Simulation summary

Q: What does RPBE on rescaled r²SCAN geometries give for a free-standing 1.06 nm diameter [100] nanowire of WSi2 (I4/mmm) (21 atoms per repeat, as W7Si14) (remark: functionals differ widely on its moments; its moments gain little, and may vanish with more k-points)?
A: The max. site magnetic moment is 0.00 μB.

Q: What does RPBE on rescaled r²SCAN geometries give for a free-standing 0.79 nm diameter [100] nanowire of AlMo3 (Pm-3n, no. 223) (16-atom Al4Mo12 repeat unit)?
A: The max. site magnetic moment is 0.28 μB, the lowest site magnetic moment (largest moment taken as positive) is -0.04 μB and the Σμ_i over all atoms in the 16-atom cell is 1.24 μB.

Task: estimate the r²SCAN result for a free-standing 0.75 nm diameter [111] nanowire of Nb (Im-3m, no. 229) (7 atoms/cell) (remark: magnetic here, unlike the bulk, perhaps spuriously).
Answer: max. site magnetic moment 0.32 μB, lowest site magnetic moment (largest moment taken as positive) -0.05 μB and Σμ_i over all atoms in the 7-atom cell 1.87 μB

Q: What does RPBE on rescaled r²SCAN geometries give for a free-standing 1.2 nm diameter [110] nanowire of AlRu (Pm-3m, no. 221) (36-atom Al18Ru18 repeat unit) (remark: functionals differ widely on its moments)?
A: The max. site magnetic moment is 0.75 μB, the lowest site magnetic moment (largest moment taken as positive) is -0.69 μB and the Σμ_i over all atoms in the 36-atom cell is 1.74 μB.

Task: estimate the PBEsol on rescaled r²SCAN geometries result for a free-standing 1.1 nm thick (100) film of CoSi (P213, no. 198) (20-atomic-layer slab, Co/Si termination on both sides, each cut 0.87 Å above the adjacent Co/Si layer) (remark: functionals differ widely on its moments).
Answer: max. site magnetic moment 0.00 μB

Task: estimate the r²SCAN result for cleavage on the (110) plane of Si (Fd-3m, no. 227) (interlayer spacing 1.92 Å at the cleavage plane).
Answer: maximum local magnetic moment at a rigid opening of 1.9 Å 0.20 μB, maximum local magnetic moment at a rigid opening of 2.6 Å 0.23 μB, maximum local magnetic moment at a rigid opening of 3.6 Å 0.24 μB and largest local moment μ_max in the unrelaxed, widely separated halves 0.24 μB

Task: estimate the r²SCAN result for a free-standing 0.52 nm thick (100) film of NbAs (I41md, no. 109) (3-atomic-layer-thick film) (remark: magnetic here, unlike the bulk, perhaps spuriously).
Answer: max. site magnetic moment 0.76 μB, lowest site magnetic moment (largest moment taken as positive) -0.26 μB and Σμ_i over all atoms in the 12-atom cell 1.13 μB

Task: estimate the RPBE on rescaled r²SCAN geometries result for a free-standing 0.94 nm diameter [111] nanowire of Mo (Im-3m, no. 229) (12 atoms/cell) (remark: functionals differ widely on its moments).
Answer: max. site magnetic moment 0.00 μB